Calculated properties

## Ga3NPSb (P3m1), at 8 GPa
GGA-PBEsol results
remark: without LO-TO splitting
highest zone-center phonon: 583 cm⁻¹

## B₇NP₆ (I4̄m2), -3.6% uniaxial strain along [001]
GGA-PBEsol results
remark: without LO-TO splitting
highest zone-center phonon: 875 cm⁻¹